Simulation summary

[r2SCAN+rVV10] Sr3Mn2O7 (space group I4/mmm): maximum atomic magnetic moment μ_max = 2.40 μ_B, magnetic polarization J = 0.00 T, lowest energy among non-FM spin configurations, referenced to FM = -84 meV per magnetic atom